Computed values

Q: What does r2SCAN meta-GGA give for PtCeGe2 (Immm)?
A: The D(EF) with spin-orbit interaction is 0.55 per eV per atom.

Task: estimate the r2SCAN meta-GGA result for RhRuSrSb2 (I-4m2).
Answer: D(EF) with spin-orbit interaction 0.45 per eV per atom

Q: What does r2SCAN meta-GGA give for RuAgSbO6 (C2/c)?
A: The D(EF) with spin-orbit interaction is 0.02 per eV per atom.

Task: estimate the r2SCAN meta-GGA result for Al2Ca5Sb (I4/mcm).
Answer: D(EF) with spin-orbit interaction 0.52 per eV per atom